DFT results

Crystal  Space group  System  Method  Remark  Integrated spin magnetization in the atom's Voronoi volume [electrons]
Si-I  -  Ti_Si center, charge -1, spin 1/2, about D2d symmetry, nucleus: Si with 4 Si at 2.34 to 2.36 Å, 3.87 Å from the atom with the most spin, mean of 4 alike  r2SCAN on HSE06 geometries  sensitive to the k-mesh  0.001
beta-Si3N4  P63/m  Mg on Si's site next to a vacancy of N, charge 0, spin 1/2, on the N site with 3 Si at a mean 1.73 Å, about Cs symmetry, nucleus: Si with 4 N at 1.72 to 1.76 Å, 4.75 Å from the atom with the most spin, mean of 2 alike  r2SCAN on HSE06 geometries  this charge is never the stable one  0.003